Simulation summary

NbTe4 (space group P4/mcc) | PBEsol | heat of formation -0.34 eV per atom